Computed values

[r2SCAN] O vacancy near the SiO2/4H-SiC(11-20) interface, d = 3.9 Å from interface 1 into a-SiO2, local coordination 2 × Si (remark: one site in one model; one charge is only metastable; not converged with the cell's size; the same calculation in HSE06 missed its lab check): Fermi level above the 4H-SiC VBM at which charge states +2 and 0 have equal formation energy = -0.85 eV